Q: What does PET-OMat-S (machine-learned potential) give for NbRuBa2O6 (P4/mmm) (P4/mmm order with 67% unlike pairs)?
A: The ΔE relative to the Fm-3m configuration is 17.64 meV/atom.

Q: What does HSE12 give for ZrBa2GeO6 (P4/mmm) (P4/mmm order with 67% unlike pairs) (remark: doubtful: it includes the strain energy of another functional's geometry)?
A: The ΔE relative to the Fm-3m configuration is 33.12 meV/atom.